DFT results

Q: What does r2SCAN+rVV10 give for a shorted capacitor of wurtzite AlN (0001) between NbN(110) electrodes (8 cation planes thick, rock-salt NbN strained to fit the film, abrupt single-domain model, at the interface that the polarization points away from) (remark: not checked against measurements)?
A: The N_contacts/A for N(film)–Nb(electrode) is 13.2 per nm², the minimum N(film)–Nb(electrode) interatomic distance d_min is 2.08 Å, the mean interfacial bond length between film N and electrode Nb is 2.33 Å, the N_contacts/A for Al(film)–Nb(electrode) is 18.0 per nm², the minimum Al(film)–Nb(electrode) interatomic distance d_min is 2.68 Å and the mean interfacial bond length between film Al and electrode Nb is 3.12 Å.